Calculations on monoclinic TcAlLaSrO₆ [P2/m] with r²SCAN yield a calculated density of 6.35 g cm⁻³ and a cohesive energy (E_coh) of 6.24 eV per atom.

Calculations on hexagonal NiZn₃S₅ [P6̄m2] with r2SCAN+rVV10 yield a calculated density of 4.21 g cm⁻³, a decomposition energy ΔEd (compound minus competing phases) of 320 meV atom⁻¹, a cohesive energy (E_coh) of 3.30 eV per atom and a density of states at the Fermi energy of 0.42 per eV per atom.

Calculations on triclinic Sn₂SrSe₅ [P1̄] with r²SCAN yield a calculated density of 5.01 g cm⁻³, a decomposition energy ΔEd (compound minus competing phases) of 82 meV atom⁻¹ and a cohesive energy (E_coh) of 3.45 eV per atom.

With r2SCAN+U, we obtain for orthorhombic VCuLi₂O₄ [Pmn2₁] a calculated density of 3.70 g cm⁻³ and a decomposition energy ΔEd (compound minus competing phases) of 21 meV atom⁻¹.

Calculations on hexagonal Gd₂La₆O₁₁ [P6₃mc] with r²SCAN yield a calculated density of 6.65 g cm⁻³ and a cohesive energy (E_coh) of 6.84 eV per atom.

With r2SCAN+rVV10, we obtain for rhombohedral SnGaBi₂Te₆ [R3̄m] a calculated density of 7.32 g cm⁻³, a decomposition energy ΔEd (compound minus competing phases) of 112 meV atom⁻¹, a cohesive energy (E_coh) of 2.84 eV per atom and a density of states at the Fermi energy of 0.59 per eV per atom.

With r²SCAN, we obtain for Ba3RhAs3 [P21/m] (no spin) a calculated density of 5.53 g cm⁻³, a cohesive energy (E_coh) of 3.87 eV per atom and a density of states at the Fermi energy of 0.616 per eV per atom.

With r²SCAN, we obtain for monoclinic HfBa₃Se₅ [C2/m] a calculated density of 5.62 g cm⁻³, a decomposition energy ΔEd (compound minus competing phases) of 37 meV atom⁻¹ and a cohesive energy (E_coh) of 4.90 eV per atom.

With r²SCAN, we obtain for Ni2AlZr2N5 [Pc] a calculated density of 6.02 g cm⁻³, a decomposition energy ΔEd (compound minus competing phases) of 125 meV atom⁻¹ and a cohesive energy (E_coh) of 5.87 eV per atom.

Calculations on orthorhombic Ni₄SrSi [Pnma] with r²SCAN yield a calculated density of 6.46 g cm⁻³, a decomposition energy ΔEd (compound minus competing phases) of 65 meV atom⁻¹, a cohesive energy (E_coh) of 4.45 eV per atom and a density of states at the Fermi energy of 0.71 per eV per atom.

With r²SCAN, we obtain for Mn6Cu2Ga [I4/mmm] a calculated density of 7.07 g cm⁻³, a decomposition energy ΔEd (compound minus competing phases) of 9 meV atom⁻¹, a cohesive energy (E_coh) of 3.47 eV per atom and a density of states at the Fermi energy of 0.26 per eV per atom.

Calculations on hexagonal Pd₃BaSi₅ [P6₃mc] with r²SCAN yield a calculated density of 6.12 g cm⁻³, a decomposition energy ΔEd (compound minus competing phases) of 128 meV atom⁻¹, a cohesive energy (E_coh) of 4.60 eV per atom and a density of states at the Fermi energy of 0.43 per eV per atom.